According to r2SCAN meta-GGA, a neutral nitrogen interstitial in ordered Zr0.5Ti1.5Ge [I4mm] (30-atom cell, μ_i = μ_i(pure element)) has a defect formation energy of -0.9 eV.
According to r2SCAN meta-GGA, Mn substituting for Ni (next to 1 Pd and 6 Te) in CoPdNi2Te6 [R3] (1 in 6) (remark: doubtful: it relaxed to a cell whose proportions differ from the given one's by over 8%) has a substitution energy of -0.3 eV.